We ran ωB97M-V/SMD//B3LYP-D4 on the aqueous-phase F⁻ attack that cleaves the Si–N bond of the SiN_x model cluster SiF3-N(SiH3)2 (associative pathway, 4 additional explicit waters, etchant concentration 1 mol/L) (remark: this method missed its lab check) and found that its electronic energy of the fourth transition state relative to the separated reactants (Si-N breaks) is -111.2 kJ/mol and its electronic energy of the product complex relative to the separated reactants is -128.7 kJ/mol.

We ran ωB97M-V/SMD//B3LYP-D4 on the cleavage of the Si–N bond of the silicon nitride cluster model SiF3-NHSiH3 by HF in aqueous solution (1 extra explicit H2O, etchant concentration 1 mol/L, stepwise via adduct) (remark: this method missed its lab check; no saddle was found, so a constrained structure stands in for it) and found that its electronic energy of the fourth transition state relative to the separated reactants (Si-N breaks) is -43.9 kJ/mol.